Simulation summary

Formula & Space group & Case & Theory & Mean calcium binding energy at interstitial sites [eV] & V_avg for Ca intercalation [V] & Volumetric strain ΔV/V0 due to filling with Ca [%] & Computed energy gap Eg of the calcium-filled host [eV] \\
\hline
NbO2 & Immm & element: Ca & r2SCANh & 4.73 & 2.37 & -0.4 & 0.20 \\